{"formula": "reaction Ru(cymene)(chd)(g) + 16 HCOOH(g) → Ru(s) + 32 CO(g) + 27 H2(g)", "case": "chd: 1,3-cyclohexadiene, cymene: p-cymene", "xc": "ωB97M-V with measured sublimation enthalpies", "remark": "this method missed its lab check", "ΔH_298K for the reaction [eV]": 26.00}
{"formula": "reaction MoCl4(g) + 2/3 (CH3)2NNH2(g) → Mo(s) + 4/3 HCN(g) + 4 HCl(g), per Mo atom deposited", "xc": "ωB97M-V with measured sublimation enthalpies", "remark": "this method missed its lab check", "ΔH_298K for the reaction [eV]": 0.89}